Computed values

compound; symmetry; functional; shear modulus G [GPa]; Young's modulus [GPa]; Poisson coefficient; density [g/cm^3]; bulk modulus (K) [GPa]; elastic anisotropy index Aᵁ; experiment
Tb5Au2Bi; I4/mcm; r2SCAN; 25.8; 68.5; 0.33; 10.7; 66.1; 0.65; -
tetragonal ZrOS; P4/nmm; r2SCAN; 93.2; 238; 0.28; 5.60; 179; 0.05; ZrOS (cubic, P213): density = 4.87 g/cm³